First-principles data

We ran DFT (PBE) on BrH3Mg2O3 [P2_1/m] and found that its ΔHf is -1.73 eV atom⁻¹.

When CuO6RbRu2 [P-1] is calculated with r2SCAN+rVV10, the ΔHf is -1.18 eV atom⁻¹.

We ran HSE06+D3 on ClH3Si [Cmc2_1] and found that its volume per atom is 16.5 Å3/atom.

When NaVW2O8 [P2] is calculated with DFT (PBEsol), the volume per atom is 11.2 Å3/atom.